Q: What does r2SCAN+rVV10 give for Lu(OH)2Cl [Pnma]?
A: The mean phonon frequency ⟨ω⟩ for Lu atoms is 127 1/cm, the mean phonon frequency ⟨ω⟩ for O atoms is 445 1/cm, the mean phonon frequency ⟨ω⟩ for H atoms is 1655 1/cm and the mean phonon frequency ⟨ω⟩ for Cl atoms is 173 1/cm.

Task: estimate the r2SCAN result for CsNO2 [P3121].
Answer: mean phonon frequency ⟨ω⟩ for Cs atoms 57 1/cm, mean phonon frequency ⟨ω⟩ for N atoms 617 1/cm and mean phonon frequency ⟨ω⟩ for O atoms 379 1/cm

Task: estimate the r2SCAN result for NaBC4O8 [Cmcm].
Answer: mean phonon frequency ⟨ω⟩ for Na atoms 143 1/cm, mean phonon frequency ⟨ω⟩ for B atoms 866 1/cm, mean phonon frequency ⟨ω⟩ for C atoms 977 1/cm and mean phonon frequency ⟨ω⟩ for O atoms 553 1/cm

Q: What does r2SCAN+rVV10 give for rhombohedral Ca2PI [No. 166]?
A: The mean phonon frequency ⟨ω⟩ for Ca atoms is 171 1/cm, the mean phonon frequency ⟨ω⟩ for P atoms is 234 1/cm and the mean phonon frequency ⟨ω⟩ for I atoms is 70 1/cm.